First-principles data

We ran PBE0-D3(BJ)//ωB97X-D3(BJ) on the gas-phase DI channel e⁻ + MoFCl3 → 2e⁻ + MoFCl2⁺ + Cl (remark: not checked against measurements) and found that its thermodynamic energy threshold E_thr at 0 K is 12.48 eV.